{"formula": "Mg5ZnS6", "sg": "C2/m", "case": "-1% uniaxial strain along [100]", "xc": "HSE06@PBE", "theoretical energy band gap [eV]": 2.83}
{"formula": "wurtzite indium antimonide", "sg": "#186", "case": "+2% equibiaxial strain in (10-10), other strain components zero", "xc": "PBE", "strain-induced change in total energy [meV/atom]": 7.471, "mean in-plane stress (negative in compression) [GPa]": 1.587}
{"formula": "CsNiGeO4", "sg": "#173", "xc": "PBE+U", "mean atomic volume [Å³/atom]": 18.1}
{"formula": "Ni4Al2BiSb", "sg": "#6", "case": "uniaxial strain ε = +0.5% along [001]", "xc": "LDA", "mean atomic volume [Å³/atom]": 14.5}
{"formula": "RbPbI2Br", "sg": "#47", "case": "at 3 GPa", "xc": "PET-OMAD-S+D3(BJ) (machine-learned potential)", "mean atomic volume [Å³/atom]": 35.4}
{"formula": "NaCl-type lithium bromide", "case": "at 5 GPa", "xc": "HSE06", "theoretical energy band gap [eV]": 6.83, "experimental value": "LiBr (NaCl structure, Fm-3m) at ambient pressure: band gap = 7.6 eV"}
{"formula": "ordered Si1.5Ge0.5C", "sg": "#44", "case": "uniaxial strain ε = +0.8% along [100]", "xc": "LAK", "N(E) within ~0.2 eV of E_F [states/eV per atom]": 0.122}
{"formula": "IrOTe", "sg": "#156", "xc": "PBE+rVV10L", "theoretical energy band gap [eV]": 0.00}
{"formula": "CdZnTe2", "sg": "P3m1", "case": "+0.8% biaxial strain in the (0001) plane", "xc": "PBE+D3(BJ)", "orientationally averaged effective hole mass (harmonic average) [m₀]": 0.214}
{"formula": "CuSbF2Br2", "sg": "Pmn21", "xc": "PBEsol0", "theoretical min. direct gap [eV]": 2.817}
{"formula": "rutile FeF2", "sg": "P42/mnm", "xc": "PBE", "theoretical min. direct gap [eV]": 0.524}
{"formula": "tetragonal tin monoxide", "case": "biaxial ε_∥ = +2.4%, (001) plane", "xc": "PBE+D3(BJ)", "remark": "without LO-TO splitting", "highest optical phonon frequency at Γ [1/cm]": 409}
{"formula": "RuFe", "sg": "#221", "xc": "LDA", "magnetic moment [μB per atom]": 1.29}
{"formula": "Bi2Se2Te", "case": "two-dimensional (2D) nanosheet", "xc": "PBEsol", "remark": "without LO-TO splitting", "highest optical phonon frequency at Γ [1/cm]": 176}
{"formula": "BaPb3Al2Bi2O12", "sg": "#107", "case": "keeping the BaPb3Al2Nb2O12 lattice", "xc": "PW91", "N(E) within ~0.4 eV of E_F [states/eV per atom]": 0.044}
{"formula": "CoVO4", "sg": "#65", "case": "biaxial ε_∥ = -1%, (010) plane", "xc": "CHGNet 0.3.0 (machine-learned potential)", "mean atomic volume [Å³/atom]": 9.7}